We ran r2SCAN+rVV10 on SnO (F-43m) (remark: doubtful: it includes the strain energy of another functional's geometry) and found that its ΔE (vs. Cmc21 phase) is 493.7 meV atom⁻¹.